DFT results

Compound, Symmetry, Case, Functional, Computed band gap [eV]
CaGe4O9, "C2, no. 5", -0.5% biaxial strain parallel to (010), GW (G0W0@r²SCAN), 5.82